Simulation summary

formula & system & functional & remark & result \\
\hline
α-cristobalite SiO2(101) with 4.9 single silanols per nm² & band of the Si-O stretch of OH bonded to Si (the lower in wavenumber of 2 such; 2 modes per cell) at the reacting site after the step O-Ru(C5H5)(CO)2* + H2O → O-Ru(OH)(CO)2* + CpH (earlier: RuCpEt(CO)2 binds at O-H and loses Et as C2H6), 1.6 nm² cell & DFT-PBEsol & such values missed their lab check in r2SCAN+rVV10; the product may have lower forms & mean harmonic wavenumber weighted by IR intensity 906 cm-1 \\
silicon (001) (clean, 2x1 reconstruction) & band of the Ge-H stretch of GeH bonded to three Si (one mode per cell) at the reacting site after the step H2O(g) → OH* + H* (at the two atoms of one dimer (bare Si and bare Ge)), 2.4 nm² supercell & DFT-PBEsol & the product may have lower forms & harmonic normal-mode frequency 2012 cm-1 \\
β-Si3N4(0001) with 6.0 NH2 and 6.0 NH per nm² & band of the N-H stretch of weakly hydrogen-bonded NH bonded to two Si (3 modes per cell) at the reacting site before the step N-H* + HfBr4 → N-HfBr3* + HBr, 1.5 nm² cell & rev-vdW-DF2 & such values missed their lab check in r2SCAN+rVV10 & mean harmonic wavenumber weighted by IR intensity 3260 cm-1 \\
(-111) facet of monoclinic HfO$_2$ hydroxylated to 2.3 terminal and 2.3 bridging OH sites per nm² & band of the bend of OH bonded to two Hf (the lower in wavenumber of 2 such; 2 modes per cell) at the reacting site after the step O-H* + MoF6 → O-MoF5* + HF, 1.3 nm² supercell & DFT-PBEsol & such values missed their lab check in r2SCAN+rVV10; other bonds also changed, which the equation doesn't show; the product may have lower forms & mean harmonic wavenumber weighted by IR intensity 918 cm-1 \\
bare molybdenum (110) substrate & band of the C-H stretch of CH2 bonded to C and two Mo (the higher in wavenumber of 2 such; one mode per cell) at the reacting site after the step Et* → CH2=CH2* + H* (earlier: Et is adsorbed alone), 1.1 nm² supercell & r2SCAN+rVV10 & such values missed their lab check in r2SCAN+rVV10; the product may have lower forms & harmonic normal-mode frequency 3086 cm-1; fundamental frequency in the Morse oscillator model 2952 cm-1; harmonic band position after H → D exchange 2271 cm-1 \\
Ru(0001), with a quarter layer of O in hcp hollows (2×2) & band of the antisymmetric deformation of CH3 bonded to C (2 modes per cell) at the reacting site after the step Pt(MeCp)Me3 → Pt(MeCp)Me2* + Me*, 1.0 nm² cell & r2SCAN+rVV10 & such values missed their lab check in r2SCAN+rVV10; the product may have lower forms & mean harmonic wavenumber weighted by IR intensity 1476 cm-1; harmonic band position after H → D exchange 1058 cm-1 \\